DFT results

compound  symmetry  system  method  remark  highest optical phonon frequency at Γ [cm-1]
CsPbBr3 (caesium lead bromide)  #167  biaxially strained by -3% in the (0001) plane  DFT-r2SCAN  without LO-TO splitting  166
Nb3O8W  #221  +1.6% uniaxial deformation along [111]  SevenNet-l3i5 (machine-learned potential)  without LO-TO splitting  561